When P3_121 Te (10-10) covered by Pbca PdSe2 (001) is calculated with r²SCAN+rVV10 with HSE06 band edges, the VBM of PdSe2 relative to Te is -0.40 eV.

When I-42d MgSiAs2(100) on P63mc AlN(10-10) is calculated with r²SCAN+rVV10 with HSE06 band edges, the VBM of MgSiAs2 relative to AlN is 2.67 eV and the CBM of MgSiAs2 relative to AlN is -1.22 eV.